Calculated properties

formula, symmetry, case, functional, result
CrAl12, -, "slab model of the (001) surface, approximately 8 Å thick", PBEsol+DMFT, largest long-lived d-shell local moment in the paramagnetic state 0.921 Bohr magnetons; maximum equal-time d-shell moment 2.181 Bohr magnetons; m*/m_band 1.319
Mg5Pt6Al, Immm, "Fe_{Pt} (13-fold site), 1 of 12 replaced", PBEsol+DMFT, largest long-lived d-shell local moment in the paramagnetic state 2.169 Bohr magnetons; maximum equal-time d-shell moment 2.411 Bohr magnetons
post-perovskite MgGeO3, -, "Mo_{Mg}, 1 of 6 replaced", PBEsol+DMFT, largest long-lived d-shell local moment in the paramagnetic state 1.957 Bohr magnetons; maximum equal-time d-shell moment 2.174 Bohr magnetons
VTe3, P2_1/m, "2D slab, 1 monolayer", PBEsol+DMFT, largest long-lived d-shell local moment in the paramagnetic state 0.961 Bohr magnetons; maximum equal-time d-shell moment 2.086 Bohr magnetons; m*/m_band 2.013
ZrPdIn2, Cmcm, -, PBEsol+DMFT, largest long-lived d-shell local moment in the paramagnetic state 0.012 Bohr magnetons; maximum equal-time d-shell moment 0.732 Bohr magnetons; m*/m_band 1.005
Hf3Rh2NiGa3, P31m, "V_{Rh}^{0}, 27 atoms per supercell", PBEsol+DMFT, largest long-lived d-shell local moment in the paramagnetic state 0.047 Bohr magnetons; maximum equal-time d-shell moment 1.235 Bohr magnetons
PdCu4Sb, F-43m, "Co_{Cu}, 1 of 16 replaced", PBEsol+DMFT, largest long-lived d-shell local moment in the paramagnetic state 1.075 Bohr magnetons; maximum equal-time d-shell moment 1.631 Bohr magnetons
MgRh2In, Fm-3m, -, PBEsol+DMFT, largest long-lived d-shell local moment in the paramagnetic state 0.055 Bohr magnetons; maximum equal-time d-shell moment 1.085 Bohr magnetons
ScMnGe(0 0 1) surface, I4/mmm, 13.4-Å-thick slab, PBEsol+DMFT, largest long-lived d-shell local moment in the paramagnetic state 1.842 Bohr magnetons; maximum equal-time d-shell moment 2.592 Bohr magnetons
Co3Si, I4/mmm, -, PBEsol+DMFT, largest long-lived d-shell local moment in the paramagnetic state 0.510 Bohr magnetons; maximum equal-time d-shell moment 1.487 Bohr magnetons
FeIr3, Pm-3m, "Mn_{Fe}, 1 of 8 replaced", PBEsol+DMFT, largest long-lived d-shell local moment in the paramagnetic state 1.744 Bohr magnetons; maximum equal-time d-shell moment 2.682 Bohr magnetons
W3Mo3Cr2N8, P3m1, -, PBEsol+DMFT, largest long-lived d-shell local moment in the paramagnetic state 1.097 Bohr magnetons; maximum equal-time d-shell moment 2.155 Bohr magnetons